According to r²SCAN with HSE06 band edges, a F vacancy in fluoroperovskite cesium calcium fluoride has a trap level E$_{t}$ − E$_{v}$ (1+/0) of 6.79 eV, a trap depth E$_{c}$ − E$_{t}$ (1+/0) of 2.45 eV, a trap level E$_{t}$ − E$_{v}$ (0/1-) of 8.67 eV and a trap depth E$_{c}$ − E$_{t}$ (0/1-) of 0.57 eV.
At the r2SCAN level, the (101) surface of Ho2Au2Sn (P42/mnm) (ending in HoAu over Sn) shows a surface energy γ of 1.1 J m⁻².
According to r2SCAN, thiospinel CuS$_{4}$Ti$_{2}$(100) (terminated by a half layer of Cu, with Ti$_{2}$S$_{4}$ beneath) has a mean E$_{surf}$ of 0.56 J m⁻² and a mean direction-averaged surface stress (tensile positive) of 0.2 N/m.
At the r²SCAN+rVV10 level, a chemically disordered alloy of (Bi$_{x}$Ru$_{1-x}$)$_{2}$Te$_{3}$ (x = 0.625) (R$\bar{3}$m, No. 166) shows an average volume per atom of 30 Å³ per atom.
According to r2SCAN, Al$_{3}$Zr$_{5}$(0001) (P6$_{3}$/mcm, No. 193) (terminated by a half layer of Zr, with Zr$_{3}$Al$_{3}$ beneath) has a work function of 3.5 eV. As measured, Al3Zr5 (phase not stated) has a work function of 3 eV (1550 K, approximate).
At the r2SCAN level, Al$_{8}$Mn$_{4}$Pr(110) (I4/mmm, No. 139) (terminated by a half layer of PrMn$_{2}$, with 2 Al beneath) shows a Δz of surface Mn (positive away from the slab center) of 0.06 Å and a Δz of surface Pr (positive away from the slab center) of -0.07 Å.
At the r²SCAN+rVV10 with HSE06 band edges level, Sn on In's site in wurtzite InAs (P63mc) (in the growth that favours it most) shows a defect formation energy at mid-gap of -0.17 eV.
At the r²SCAN with HSE06 band edges level, a N vacancy in N$_{2}$SiSr (P2$_{1}$/c, No. 14) (site 4e at 0.29 0.09 0.92) shows an unpaired-electron count n$_{unp}$ at a net charge of +3 of 0.00, an unpaired-electron count n$_{unp}$ at a net charge of +2 of 1, an unpaired-electron count n$_{unp}$ at a net charge of +1 of 0.00, an unpaired-electron count n$_{unp}$ at a net charge of 0 of 1 and an unpaired-electron count n$_{unp}$ at a net charge of -1 of 0.00.
At the DD-RSH-CAM level, an I vacancy in laurionite-type barium hydroxide iodide shows a trap level E$_{t}$ − E$_{v}$ (1+/0) of 4.86 eV, a trap depth E$_{c}$ − E$_{t}$ (1+/0) of 1.75 eV, a trap level E$_{t}$ − E$_{v}$ (0/1-) of 5.74 eV and a trap depth E$_{c}$ − E$_{t}$ (0/1-) of 0.87 eV.
At the r2SCAN level, Ba$_{3}$IrO$_{5}$(011) (Immm, No. 71) (terminated by a half layer of Ba, with O, Ba and O beneath) shows a surface energy γ of 0.7 J m⁻².
According to r2SCAN, EuHg(111) (Pm$\bar{3}$m, No. 221) (Hg-terminated, with Eu beneath) has a work function of 3.2 eV.
At the r²SCAN+U level, cubic perovskite lanthanum titanium trioxide shows a net magnetic moment μ of 0.2 μB per atom. In the lab, LaTiO3 (phase not stated) shows a saturation moment per atom of 0.0014 μB (4.2 K, weak ferromagnet).